DFT results

PBEsol + non-self-consistent spin-orbit coupling on rescaled r²SCAN geometries gives a free-standing 0.64 nm thick (11-20) film of Al3Ir (space group P63/mmc) (3 atomic layers, 300 K, current along [1-100]) (remark: not checked against measurements) a ballistic conductance per width of 4.32 G₀/nm, a ballistic conductance per cross-sectional area of 0.522 ×10¹⁵ S/m², a ratio to the bulk's ballistic conductance per area of 2.00 and a ratio to the bulk's conductivity (at the same constant relaxation time) of 1.51. LAK on r²SCAN geometries predicts that an H atom (neighbours In at 1.84 Å (which has 4 O), In at 1.85 Å (4 O); nearest O at 2.55 and 2.58 Å) at an O vacancy holding two H (charge 0; as two H on metals; the missing O was bonded to 3 In and 1 Zn; nearest metals In at 2.0 Å, In at 2.1 Å, In at 2.4 Å, Zn at 2.7 Å and In at 3.3 Å) in a-In-Zn-O (cation ratio In:Zn = 2:1) (remark: such values missed their lab check, which had only other elements; a learned potential made the glass) has a quadrupole coupling C_Q of ²H of 0.074 MHz and a field-gradient asymmetry η of 0.08. HSE06 ΔSCF on r²SCAN geometries predicts that an In atom (with a share of the trapped electrons; neighbours O at 2.19, 2.22, 2.28 and 2.42 Å; nearest metal Ga at 2.94 Å; 1.74 Å from the defect) at an O vacancy (charge 0; the missing O was bonded to 3 In; nearest metals In at 1.7 Å, In at 2.0 Å, In at 2.2 Å, In at 3.2 Å and In at 3.3 Å) in amorphous In-Ga oxide (In:Ga = 2:1) (remark: not checked against measurements; a learned potential made the glass) has a core-level In 3d binding-energy shift (relative to its element's mean in the defect-free film) of -0.14 eV. rev-vdW-DF2 predicts that BH₂ adsorbed on the Ir(211) surface precovered with 12.8 × 10^14 F atoms/cm² (supercell area of 1.09 nm²) (remark: a bond is so stretched that an adsorbate may be little more than its pieces; the layer rearranges into a higher form than its reference, and a lower one may exist) has a net Bader charge on the adsorbate of 0.46 e, a work function change on adsorption of -0.29 eV and a highest harmonic wavenumber of the adsorbate of 2596 cm-1.